First-principles data

[DFT-r2SCAN] amorphous In-Ga oxide (In:Ga = 1:2), O atom (bonded to 3 Ga; to 2 Ga without the defect; 3.29 Å from the defect) at an O vacancy (charge +2; the missing O was bonded to 2 In and 2 Ga; nearest metals In at 2.1 Å, Ga at 2.4 Å, Ga at 2.5 Å, In at 2.5 Å and Ga at 3.6 Å) (remark: not checked against measurements; a learned potential made the glass; without the cell's charged background, about 0.2 eV higher per unit of positive charge; with the core hole its sign may differ): initial-state contribution to the O 1s binding energy shift from the average over O atoms in the defect-free film = -0.17 eV, initial-state contribution to the O 1s binding energy shift, referenced to the same atom with no defect present = 0.14 eV
[DFT-HSE06] C_i near the SiO2/4H-SiC(1-100) interface, 3.9 Å into the 4H-SiC from interface 1, bonded to 1 C + 2 Si at charge +2, bonded to 1 C + 3 Si at charge -2 (remark: one site in one model; this method missed its lab check): -1/-2 CTL referenced to the 4H-SiC VBM = 2.89 eV, ε(-1/-2) relative to the conduction band minimum of 4H-SiC, measured downward = 0.25 eV, ε(-1/-2) − E_VBM, a-SiO2 = 5.04 eV, energy from the -1/-2 transition level up to the amorphous SiO2 CBM = 2.43 eV
[transition-state theory on r²SCAN+rVV10] non-crystalline HfO2 with 6.7 surface OH groups per square nanometer, reaction O-H* + HfCp2Me2 → O-Hf(C5H5)Me2* + CpH (HfCp2Me2 = bis(cyclopentadienyl)dimethylhafnium) at a full inhibitor layer of acetylacetone (enol) (bound by Hacac + OH* → C5H7O2* + H2O; 3.3 per nm²), 1.19 nm² supercell, gas pressure 10 Pa (remark: not checked against measurements; from a constrained structure, not a true saddle; one patch of a glass that a learned potential made; the final products' energy is unknown; with estimated vibrations): log10 of the net turnover frequency in s⁻¹ at 150 °C, neglecting competing reactions = -45.6, log10 of the net turnover frequency in s⁻¹ at 250 °C, neglecting competing reactions = -37.4, log10 of the net turnover frequency in s⁻¹ at 350 °C, neglecting competing reactions = -31.8
[DFT-r2SCAN] cubic Si [Fd-3m], stretched along [100] with all other stress components relaxed to a constant 2 GPa hydrostatic tension, stress and strain in excess of their hydrostatic values: volumetric strain at a tensile strain of 30% = 20.1 %, volumetric strain at a tensile strain of 32.5% = 19.4 %
[RPBE//rev-vdW-DF2] dissociation step *CHCC → *CHC + *C on the (111) facet of Al3Sc terminated by both Al and Sc (remark: a much lower path may exist): barrier height from the adsorbed reactant to the transition state = 1.59 eV
[HSE06 on r²SCAN geometries] non-crystalline In–Ga–Zn oxide with [In]:[Ga]:[Zn] = 2:1:1, Zn atom (bonded to 5 O at 1.99 to 2.47 Å), defect-free, melt-quenched sample 6 (remark: such values missed their lab check; a learned potential made the glass): zinc-67 quadrupolar coupling C_Q = -7.1 MHz
[ωB97M-V//ωB97X-D3(BJ)] gaseous CuCl(NMe3), name: chloro(trimethylamine)copper (remark: not checked against measurements; the ion is at best metastable; a dipole-bound anion wouldn't show in this basis): adiabatic electron affinity (EA_a) = -0.45 eV
[DFT-PBEsol] α-cristobalite SiO2(101) with 4.9 single silanols per nm², band of the rock of CH3 bonded to N (the 2nd highest in wavenumber of 3 such; one mode per cell) at the reacting site after the step O-H* + Mo(NtBu)2(NMe2)2 → O-Mo(NtBu)2(NMe2)* + HNMe2, 1.6 nm² cell (remark: not checked against measurements; the product may have lower forms): out-of-plane IR intensity per cell = 0.0 km/mol
[optB88-vdW//r²SCAN+rVV10] clean (0001) facet of Ru, HfCl4 adsorbed on a full inhibitor layer of butylamine (bound by BuNH2 → C4H10N* + ½ H2; 2.5 per nm²), less one molecule per cell,, 1.57 nm² surface unit cell (remark: not checked against measurements): ΔE_ads for the molecularly adsorbed state (negative = stable) = -2.66 eV
[PBE0-D3(BJ)//ωB97X-D3(BJ)] Al(AsH3) + Cl⁺ + 2e⁻ channel in the electron ionization of gas-phase AlCl(AsH3) (remark: not checked against measurements): thermodynamic threshold (T = 0 K) = 17.87 eV
[DFT-r2SCAN] a-InGaZnO4 (cooling rate 3 K/ps), O atom (bonded to 1 In, 1 Ga and 1 Zn at 1.86 to 2.15 Å), defect-free, melt-quenched sample 5 (remark: such values missed their lab check; a learned potential made the glass): ¹⁷O quadrupole coupling constant (C_Q) = 3.38 MHz, electric-field-gradient (EFG) asymmetry η = 0.63
[RPBE on r²SCAN+rVV10 geometries] one hafnium atom on an unsupported, defect-free monolayer of 1H-WS2 (remark: the same calculation in r2SCAN+rVV10 missed its lab check; a lower state that displaces an atom of the sheet isn't counted): binding energy at the most stable site, relative to the free atom (positive = bound) = 1.33 eV
[r²SCAN+rVV10 on rescaled r²SCAN geometries] cubic Al2Pt [Fm-3m], Cl at a vacancy trap on the Pt sublattice, Cl uptake from HCl with H2 evolution, at a site bordered by 8 Al, counting the cost of creating the vacancy by moving one Pt to its elemental phase (remark: not checked against measurements): solution energy without ZPE correction = 2.92 eV, zero-point-corrected dissolution energy (zero-point term from r²SCAN) = 2.88 eV
[PBE0-D3(BJ)] the gas-phase reaction SiI → Si + I: d_reactant(Si-I), leaving ligand = 2.445 Å, sum of Wiberg-Mayer bond orders to the leaving ligand = 1.38, compliance-based force constant of the bond that breaks = 177 N/m, net Bader charge on the leaving group in the reactant = -0.55 e, De to unrelaxed fragments = 326 kJ mol⁻¹
[rev-vdW-DF2] incoming H atom adsorbed on Mo(110) with 11.4 O per nm² already on the surface, 1.75 nm² surface supercell (remark: this method missed its lab check on clean surfaces; the layer has a lower arrangement that the search missed; the clean surface's cell may differ in width): change in adsorption energy relative to the clean surface (positive = weaker binding) = 0.27 eV
[DFT-r2SCAN] wurtzite ZnO [P6_3mc], molybdenum interstitial (remark: the spin is unsure; a lower state may be missing; the guest may have taken a host atom's site; this charge state isn't settled): Mo local moment for q = +5 (PAW sphere) = 0.81 Bohr magnetons, Mo local moment for q = +4 (PAW sphere) = 1.61 Bohr magnetons